Crystal	Symmetry	Case	Functional	Remark	Result
Lu3In2N5	C2/m	neutral N vacancy (site 3 of 3), 30-atom cell, from the pure elements	DFT (PBEsol)	doubtful: it includes the strain energy of another functional's geometry	defect formation energy 3.21 eV
hexagonal MgS	P6<sub>3</sub>mc, hexagonal	Ag<sub>Mg</sub> center (site 1 of 2), 1-in-16 replacement	DFT (r2SCAN)	-	net spin moment of the cell 1 μB; largest spin moment on one atom 0.215 μB